DFT results

Within PET-OMat-S (machine-learned potential), Si5C4Ge [Cm] (+4.5% shear strain between [100] and [010]) is found to have an E_strained − E_unstrained of 7.451 meV/atom and a shear stress τ of 4.136 GPa.
IrRh2Co3 [Cm] was studied in PET-OMat-S (machine-learned potential), where its K_0 equals 161 GPa.
When unstrained TiBaO3 (orthorhombic perovskite, Amm2) is measured, the static permittivity is 800 (213 to 268 K, approximate, below 100 MHz). TiBaO3 [Amm2, orthorhombic] (-1% (010) biaxial strain) was studied in PBEsol, where its static k value equals 114.
Within PBEsol, ordered Sn0.125Si0.875 [R3, rhombohedral] (-4.5% (11-20) biaxial strain, out-of-plane dimension fixed) is found to have an E_strained − E_unstrained of 54.63 meV/atom and an avg. in-plane stress (+ = tension) of -10.71 GPa.
Within PBE, AsNbO4 [Cmmm, orthorhombic] (remark: doubtful: the gap is so narrow that the bands may be inverted) is found to have a m_e* of 0.20 m₀.
ordered PdGe0.5Si0.5 [Pmc21, orthorhombic] (uniaxial strain ε = -2% along [001]) was studied in MACE-MPA-0 (machine-learned potential), where its E_strained − E_unstrained equals 2.784 meV/atom and its uniaxial stress σ (positive in tension) equals -2.914 GPa.
Within r2SCAN, GaAlN2 [C2/m] is found to have a formation energy of -0.8 eV per atom.
Au2AlGaSSe3 [P3m1] (on the lattice of In2AlGaSSe3) was studied in LDA, where its D(E) averaged from about 0.2 eV below to about 0.2 eV above E_F equals 0.638 states/eV per atom.